Ga$_{5}$NiLu [P4/mmm] was studied in r²SCAN, where its elastic constant C33 equals 176.0 GPa, its elastic constant C44 equals 39.98 GPa, its Poisson's ratio (Hill average) equals 0.270, its longitudinal speed of sound in a polycrystal equals 4.401 km/s, its transverse speed of sound in a polycrystal equals 2.469 km/s and its elastic Debye temperature equals 320.9 K.

Within PBEsol, dihafnium silicide [I4/mcm] is found to have an elastic constant C33 of 285.2 GPa, an elastic constant C44 of 126.6 GPa, a Poisson's ratio (Hill average) of 0.214, a longitudinal speed of sound in a polycrystal of 4.963 km/s, a transverse speed of sound in a polycrystal of 2.995 km/s and an elastic Debye temperature of 375.0 K.

Al$_{4}$RhNi$_{2}$ [R$\bar{3}$m] was studied in PBEsol, where its elastic constant C33 equals 291.9 GPa, its elastic constant C44 equals 97.56 GPa, its Poisson's ratio (Hill average) equals 0.236, its longitudinal speed of sound in a polycrystal equals 7.014 km/s, its transverse speed of sound in a polycrystal equals 4.123 km/s and its elastic Debye temperature equals 572.6 K.

Within r2SCAN+rVV10, SnSb$_{4}$Se$_{7}$ [P$\bar{3}$m1] is found to have an elastic constant C33 of 42.50 GPa, an elastic constant C44 of 23.22 GPa and a Poisson's ratio (Hill average) of 0.245.

Within r²SCAN, Mg$_{4}$Hg$_{2}$SeTe$_{5}$ [P3m1] is found to have an elastic constant C33 of 66.83 GPa, an elastic constant C44 of 12.40 GPa, a Poisson's ratio (Hill average) of 0.341, a longitudinal speed of sound in a polycrystal of 3.403 km/s, a transverse speed of sound in a polycrystal of 1.671 km/s and an elastic Debye temperature of 174.1 K.

LiLa2AuO2Se2 [P-4m2] was studied in PBEsol+D3, where its elastic constant C33 equals 104.2 GPa, its elastic constant C44 equals 34.12 GPa, its Poisson's ratio (Hill average) equals 0.301, its longitudinal speed of sound in a polycrystal equals 4.218 km/s, its transverse speed of sound in a polycrystal equals 2.250 km/s and its elastic Debye temperature equals 283.3 K.

AgMgBa$_{6}$ [I4/mmm] was studied in r²SCAN, where its elastic constant C33 equals 18.91 GPa, its elastic constant C44 equals 7.40 GPa, its Poisson's ratio (Hill average) equals 0.238, its longitudinal speed of sound in a polycrystal equals 2.348 km/s, its transverse speed of sound in a polycrystal equals 1.376 km/s and its elastic Debye temperature equals 121.9 K.

La$_{2}$Mg$_{2}$Sb$_{2}$P [I4/mmm] was studied in r²SCAN, where its elastic constant C33 equals 114.8 GPa, its elastic constant C44 equals 25.93 GPa, its Poisson's ratio (Hill average) equals 0.233, its longitudinal speed of sound in a polycrystal equals 4.546 km/s, its transverse speed of sound in a polycrystal equals 2.681 km/s and its elastic Debye temperature equals 291.3 K.

Within HSE06, SnTaBa$_{2}$O$_{6}$ [P4/mmm] is found to have an elastic constant C33 of 172.3 GPa, an elastic constant C44 of 72.62 GPa, a Poisson's ratio (Hill average) of 0.229, a longitudinal speed of sound in a polycrystal of 5.499 km/s, a transverse speed of sound in a polycrystal of 3.262 km/s and an elastic Debye temperature of 441.1 K.

BiScMg [P4/nmm] was studied in PBEsol, where its elastic constant C33 equals 109.2 GPa, its elastic constant C44 equals 15.00 GPa, its Poisson's ratio (Hill average) equals 0.295, its longitudinal speed of sound in a polycrystal equals 3.528 km/s, its transverse speed of sound in a polycrystal equals 1.904 km/s and its elastic Debye temperature equals 216.8 K.

InLiGeS$_{4}$ [I$\bar{4}$] was studied in GAM, where its elastic constant C33 equals 43.30 GPa, its elastic constant C44 equals 22.78 GPa, its Poisson's ratio (Hill average) equals 0.271, its longitudinal speed of sound in a polycrystal equals 3.921 km/s, its transverse speed of sound in a polycrystal equals 2.199 km/s and its elastic Debye temperature equals 249.0 K.

Within r²SCAN, GaMo$_{3}$C$_{2}$ [P6$_{3}$/mmc] is found to have an elastic constant C33 of 353.8 GPa, an elastic constant C44 of 121.2 GPa, a Poisson's ratio (Hill average) of 0.296, a longitudinal speed of sound in a polycrystal of 6.665 km/s, a transverse speed of sound in a polycrystal of 3.590 km/s and an elastic Debye temperature of 515.9 K.

Within PBEsol, AgNi$_{5}$Se [P4/mmm] is found to have an elastic constant C33 of 222.4 GPa, an elastic constant C44 of 73.73 GPa, a Poisson's ratio (Hill average) of 0.363, a longitudinal speed of sound in a polycrystal of 5.223 km/s, a transverse speed of sound in a polycrystal of 2.422 km/s and an elastic Debye temperature of 350.4 K.

KScSSe [R3m] was studied in LDA, where its elastic constant C33 equals 95.35 GPa, its elastic constant C44 equals 35.93 GPa, its Poisson's ratio (Hill average) equals 0.241, its longitudinal speed of sound in a polycrystal equals 5.330 km/s, its transverse speed of sound in a polycrystal equals 3.114 km/s and its elastic Debye temperature equals 362.1 K.

Ba$_{2}$NaRbP$_{2}$ [P$\bar{4}$m2] was studied in HSE06, where its elastic constant C33 equals 51.42 GPa, its elastic constant C44 equals 6.11 GPa, its Poisson's ratio (Hill average) equals 0.328, its longitudinal speed of sound in a polycrystal equals 3.442 km/s, its transverse speed of sound in a polycrystal equals 1.742 km/s and its elastic Debye temperature equals 176.3 K.

W$_{3}$TiS$_{4}$Se$_{4}$ [P3m1] was studied in r2SCAN+D3(BJ), where its elastic constant C33 equals 51.90 GPa, its elastic constant C44 equals 13.12 GPa and its Poisson's ratio (Hill average) equals 0.234.

Within PBEsol, lanthanum niobate [I4$_{1}$/amd] is found to have an elastic constant C33 of 256.8 GPa, an elastic constant C44 of 29.86 GPa, a Poisson's ratio (Hill average) of 0.364, a longitudinal speed of sound in a polycrystal of 5.681 km/s, a transverse speed of sound in a polycrystal of 2.629 km/s and an elastic Debye temperature of 348.7 K.

Within PBEsol, Ba2CaSe3 [P-3m1] (on the lattice of Ba2CaS3) is found to have an elastic constant C33 of 93.21 GPa, an elastic constant C44 of 52.30 GPa, a Poisson's ratio (Hill average) of 0.310, a longitudinal speed of sound in a polycrystal of 4.469 km/s, a transverse speed of sound in a polycrystal of 2.346 km/s and an elastic Debye temperature of 255.9 K.

Within HSE06, In$_{5}$PdY$_{3}$ [P$\bar{6}$2m] is found to have an elastic constant C33 of 125.6 GPa, an elastic constant C44 of 65.35 GPa, a Poisson's ratio (Hill average) of 0.225, a longitudinal speed of sound in a polycrystal of 4.440 km/s, a transverse speed of sound in a polycrystal of 2.643 km/s and an elastic Debye temperature of 302.1 K.

alpha-silver gallium oxide was studied in PBEsol, where its elastic constant C33 equals 438.8 GPa, its elastic constant C44 equals 16.51 GPa and its Poisson's ratio (Hill average) equals 0.357.

Zr2Te [P63/mmc] (on the lattice of Ti2Te) was studied in PBEsol, where its elastic constant C33 equals 330.5 GPa, its elastic constant C44 equals 69.16 GPa, its Poisson's ratio (Hill average) equals 0.385, its longitudinal speed of sound in a polycrystal equals 5.430 km/s, its transverse speed of sound in a polycrystal equals 2.349 km/s and its elastic Debye temperature equals 293.9 K.

Within PBEsol, Al$_{2}$SnNi$_{4}$Y [R$\bar{3}$m] is found to have an elastic constant C33 of 109.8 GPa, an elastic constant C44 of 38.18 GPa, a Poisson's ratio (Hill average) of 0.322, a longitudinal speed of sound in a polycrystal of 4.884 km/s, a transverse speed of sound in a polycrystal of 2.503 km/s and an elastic Debye temperature of 336.8 K.

Within PBEsol, Hf3GeO8 [I-42m] is found to have an elastic constant C33 of 352.5 GPa, an elastic constant C44 of 21.28 GPa and a Poisson's ratio (Hill average) of 0.382.

Within r²SCAN, Ga$_{2}$NbTiAs$_{2}$ [P4mm] (same cell size and shape as TiNbSi$_{2}$As$_{2}$) is found to have an elastic constant C33 of 255.2 GPa, an elastic constant C44 of 55.68 GPa, a Poisson's ratio (Hill average) of 0.296, a longitudinal speed of sound in a polycrystal of 5.938 km/s, a transverse speed of sound in a polycrystal of 3.195 km/s and an elastic Debye temperature of 422.1 K.